Computed values

| formula | space group | theory | computed minimum vertical gap between the valence and conduction bands [eV] |
|---|---|---|---|
| Ag2Cr2O7 | C2/m | HSE06 | 2.06 |